Simulation summary

Pd2Ba6P (Pnnm, #58)
functional: r2SCAN
principal component of the electric field gradient at the phosphorus site: -1.20 ×10²¹ V/m²
(V_xx − V_yy)/V_zz at the P site: 0.75

NiTi4C2 (Cmcm, #63)
functional: r2SCAN
mean atomic volume: 12.4 Å³ per atom

TiNa8P4 (Fd-3m, #227)
functional: r2SCAN shifted to the HSE06 gap
RI (long-wavelength limit): 2.50
electronic contribution to the dielectric constant: 6.24
index of refraction at 589 nm: 3.19
photon energy at which the direct absorption coefficient reaches 1 μm⁻¹: 2.16 eV
calculated onset energy in excess of the band gap E_g: 0.09 eV
photon energy at which the direct absorption coefficient reaches 10 μm⁻¹: 2.26 eV

SrLa2Co3O9 (P-1)
functional: r2SCAN+U
mean atomic volume: 11.4 Å³ per atom